First-principles data

Task: estimate the DFT (r2SCAN) result for Ba2 F2 Hg1 Li1 P1 S1 (P222_1).
Answer: bulk modulus K 47 GPa

Task: estimate the r²SCAN+rVV10 result for O12 Sr3 Te2 Zn3 (Ia-3d).
Answer: bulk modulus K 126 GPa

Q: What does r²SCAN+rVV10 give for Li1 N2 Sb1 (I4_1/amd)?
A: The bulk modulus K is 143 GPa.

Task: estimate the DFT (r2SCAN) result for C1 Mg1 N3 Zr3 (Pm-3m).
Answer: bulk modulus K 235 GPa

Q: What does r²SCAN+rVV10 give for SiSe2 (I-42d)?
A: The bulk modulus K is 28 GPa.

Task: estimate the DFT (r2SCAN) result for As1 Fe16 Ge1 Rb4 Te14 (Cm).
Answer: bulk modulus K 21 GPa

Task: estimate the DFT (r2SCAN) result for Ge3 Ni16 Si4 Ta6 (I4/mmm).
Answer: bulk modulus K 240 GPa

Task: estimate the r²SCAN+rVV10 result for Al2 As1 Bi1 (I-42d).
Answer: bulk modulus K 60 GPa

Q: What does DFT (r2SCAN) give for Al1 O3 Ru1 (R32)?
A: The bulk modulus K is 263 GPa.

Q: What does DFT (r2SCAN) give for Nb3Co2Au3 (P4mm)?
A: The bulk modulus K is 180 GPa.

Task: estimate the DFT (r2SCAN) result for C18 In1 Si17 Ta36 (P-6m2).
Answer: bulk modulus K 232 GPa

Task: estimate the DFT (r2SCAN) result for Cu7 Li6 (R-3m).
Answer: bulk modulus K 60 GPa